Calculated properties

V_O–Cl complex near the m-HfO2(001)/a-SiO2 interface, 0.7 Å into the monoclinic HfO2 from interface 1 / TASK (remark: one site in one model; shallow levels aren't counted; the defect moves or rebonds away from this site) / stable charge with the Fermi level at the VBM of monoclinic HfO2: 1 e / stable charge with the Fermi level at the CBM of monoclinic HfO2: -1 e